Calculated properties

crystal	symmetry	case	theory	remark	result
Hf0.75Zr0.25O2:La (12.5 cat%) in the monoclinic P21/c phase with compensating V_O on 3.12% of sites	-	stress-free, one quasi-random Hf21Zr7La4O62 cell	r²SCAN	not checked against measurements	shortest edge length of the pseudo-cubic unit cell 5.205 Å; pseudocubic lattice parameter b_pc, with a_pc ≤ b_pc ≤ c_pc 5.246 Å; longest pseudocubic lattice constant 5.361 Å
sphalerite-type ZnO with Cd occupying 25% of the cation sublattice	-	stress-free, one quasi-random Zn36Cd12O48 cell	HSE06 on r2SCAN+rVV10 geometries	not checked against measurements	ΔE vs. wurtzite (B4) 26.5 meV per formula unit
SiH3SiH adsorbed on Si-terminated ZrSi2(021) (axes c < a < b)	-	-	rev-vdW-DF2	a bond is so stretched that an adsorbate may be little more than its pieces	total net Bader charge summed over the adsorbate atoms -0.30 e; work function change upon adsorption at one adsorbate per 0.92 nm² -0.28 eV; highest harmonic wavenumber of the adsorbate 2181 cm⁻¹
ZnInGaO4	R3m	boron substituting for gallium (B_Ga)	DD-RSH-CAM	the carriers may be the host's own; a charge may not be stable	highest thermodynamically stable charge state 2 e